## solid Mn(C12H28NP2S2)2 (C12H28NP2S2 has SMILES CC(C)P(=S)(N=P([S-])(C(C)C)C(C)C)C(C)C), molecular crystal, space group P-1, 2 formula units per primitive cell
rev-vdW-DF2 results
Mn-S bond length (avg.): 2.406 Å
shortest intermolecular C···C distance: 3.19 Å
shortest intermolecular C···H distance: 2.67 Å
shortest intermolecular H···H distance: 2.19 Å